{"formula": "single Sn atom adsorbed on Pd(111)", "xc": "DFT (PBEsol)", "remark": "the same calculation in r2SCAN+rVV10 missed its lab check on metal adatoms", "E_ad, free-atom reference (negative for exothermic adsorption) [eV]": -5.320}